Computed values

r2SCAN predicts that Rh substituting for Nb (12-fold site) in Nb5Te4 (I4/m) (1 in 15) (remark: doubtful: the cells may differ in a second way, such as a distortion that only some of them made, so their differences needn't come from the stated change) has a density of states within about 0.4 eV of the Fermi energy of 0.360 states/eV per atom. PET-OMat-S (machine-learned potential) predicts that Li3ZnSc8Ni4 (I4/mmm) has a mean atomic volume of 18.2 Å³ per atom. r2SCAN predicts that tetragonal Li1 Lu1 S2 (I4₁/amd) has a mean atomic volume of 19.4 Å³ per atom. HSE06 predicts that Sr2Cu (I4/mcm) has a density of states within about 0.4 eV of the Fermi energy of 0.676 states/eV per atom. r2SCAN predicts that monoclinic Cu7 Ni3 (C2/m) has an enthalpy of formation of 0.04 eV/atom. r2SCAN predicts that Ge_{Si} (site 1 of 3) in orthorhombic Ga1 Pt3 Si4 Sr2 (C222) (1 out of 12) has a substitution energy of 0.36 eV. r2SCAN gives neutral V_{Mo} (site 3 of 4) in orthorhombic Cr3 Mo5 N8 (Pmm2) (32-atom supercell) a density of states within about 0.4 eV of the Fermi energy of 0.476 states/eV per atom. r2SCAN+D3(BJ) gives a neutral Nb vacancy in NbSeBr3 (P2/c) (40-atom cell, from the pure elements) an E_form of 4.61 eV.